Calculated properties

HBr/Ni(100), clean surface, non-dissociative adsorption, θ = 1.04 nm⁻²; r²SCAN+rVV10 (remark: at best metastable, as a reacted form is lower in r2SCAN+rVV10); shortest Br-Ni bond length between adsorbate and surface: 2.43 angstrom; largest Δr(Br–H) upon adsorption: 0.025 angstrom